Li5VSi2O9 in P1, No. 1 by r²SCAN, static, by perturbation theory → powder average of the second-order non-linear coefficient d at zero frequency 0.91 pm/V, largest static nonlinear optical coefficient d for parallel polarisations 1.48 pm/V
Li2CaGeO4 (lithium calcium germanate) in I-42m, No. 121 by r²SCAN, static, by perturbation theory → powder average of the second-order non-linear coefficient d at zero frequency 0.65 pm/V, largest static nonlinear optical coefficient d for parallel polarisations 0.88 pm/V
gamma-Be2(BO3)F by r²SCAN, static, by perturbation theory → powder average of the second-order non-linear coefficient d at zero frequency 0.53 pm/V, largest static nonlinear optical coefficient d for parallel polarisations 0.77 pm/V
KH4Cl5 in I-42m, No. 121 by r²SCAN, static, by perturbation theory → powder average of the second-order non-linear coefficient d at zero frequency 0.93 pm/V, largest static nonlinear optical coefficient d for parallel polarisations 1.27 pm/V
Ga3(AsO4)(PO4)2 in I-4, No. 82 by r²SCAN, static, by perturbation theory → powder average of the second-order non-linear coefficient d at zero frequency 1.23 pm/V, largest static nonlinear optical coefficient d for parallel polarisations 1.68 pm/V
Rb2TiWO6 in R3m, No. 160 by r²SCAN, static, by perturbation theory → powder average of the second-order non-linear coefficient d at zero frequency 16.80 pm/V, largest static nonlinear optical coefficient d for parallel polarisations 21.36 pm/V
Li5NbSi2O9 in P1, No. 1 by r²SCAN, static, by perturbation theory → powder average of the second-order non-linear coefficient d at zero frequency 0.74 pm/V, largest static nonlinear optical coefficient d for parallel polarisations 1.14 pm/V
NaHfReH6 in F-43m, No. 216 by r²SCAN, static, by perturbation theory → powder average of the second-order non-linear coefficient d at zero frequency 64.28 pm/V, largest static nonlinear optical coefficient d for parallel polarisations 87.83 pm/V
TlNbTeO5 in Cc, No. 9 by r²SCAN, static, by perturbation theory → powder average of the second-order non-linear coefficient d at zero frequency 7.38 pm/V, largest static nonlinear optical coefficient d for parallel polarisations 9.90 pm/V
cristobalite-type phosphorus oxynitride in I212121, No. 24 by r²SCAN, static, by perturbation theory → powder average of the second-order non-linear coefficient d at zero frequency 2.07 pm/V, largest static nonlinear optical coefficient d for parallel polarisations 2.82 pm/V
TiGeO4 in I-4, No. 82 by r²SCAN, static, by perturbation theory → powder average of the second-order non-linear coefficient d at zero frequency 3.72 pm/V, largest static nonlinear optical coefficient d for parallel polarisations 5.09 pm/V
LiBH4 (lithium borohydride) in F-43m, No. 216 by r²SCAN, static, by perturbation theory → powder average of the second-order non-linear coefficient d at zero frequency 0.08 pm/V, largest static nonlinear optical coefficient d for parallel polarisations 0.11 pm/V
WSb2O6 in Pc, No. 7 by r²SCAN, static, by perturbation theory → powder average of the second-order non-linear coefficient d at zero frequency 8.58 pm/V, largest static nonlinear optical coefficient d for parallel polarisations 12.59 pm/V
RbBiTeS in R3m, No. 160 by r²SCAN, static, by perturbation theory → powder average of the second-order non-linear coefficient d at zero frequency 36.81 pm/V, largest static nonlinear optical coefficient d for parallel polarisations 53.77 pm/V
SrRuZnH6 in R3m, No. 160 by r²SCAN, static, by perturbation theory → powder average of the second-order non-linear coefficient d at zero frequency 10.83 pm/V, largest static nonlinear optical coefficient d for parallel polarisations 15.78 pm/V
NbSCl in R3m, No. 160 by r²SCAN, static, by perturbation theory → powder average of the second-order non-linear coefficient d at zero frequency 124.35 pm/V, largest static nonlinear optical coefficient d for parallel polarisations 190.82 pm/V
RbAl(SO3)(OH)2 in Ama2 by r²SCAN, static, by perturbation theory → powder average of the second-order non-linear coefficient d at zero frequency 0.25 pm/V, largest static nonlinear optical coefficient d for parallel polarisations 0.55 pm/V
K2SiH2F4 in Imm2, No. 44 by r²SCAN, static, by perturbation theory → powder average of the second-order non-linear coefficient d at zero frequency 0.69 pm/V, largest static nonlinear optical coefficient d for parallel polarisations 0.97 pm/V
perovskite-type rubidium niobate in Amm2, No. 38 by r²SCAN, static, by perturbation theory → powder average of the second-order non-linear coefficient d at zero frequency 13.27 pm/V, largest static nonlinear optical coefficient d for parallel polarisations 16.75 pm/V
Li5TaSi2O9 in P4mm, No. 99 by r²SCAN, static, by perturbation theory → powder average of the second-order non-linear coefficient d at zero frequency 0.85 pm/V, largest static nonlinear optical coefficient d for parallel polarisations 1.70 pm/V
CsTlO in P3m1 by r²SCAN, static, by perturbation theory → powder average of the second-order non-linear coefficient d at zero frequency 8.33 pm/V, largest static nonlinear optical coefficient d for parallel polarisations 12.45 pm/V
SrMgH4 in Cmc21, No. 36 by r²SCAN, static, by perturbation theory → powder average of the second-order non-linear coefficient d at zero frequency 1.68 pm/V, largest static nonlinear optical coefficient d for parallel polarisations 3.85 pm/V
ZnAlSbTe in Cc, No. 9 by r²SCAN, static, by perturbation theory → powder average of the second-order non-linear coefficient d at zero frequency 62.26 pm/V, largest static nonlinear optical coefficient d for parallel polarisations 88.13 pm/V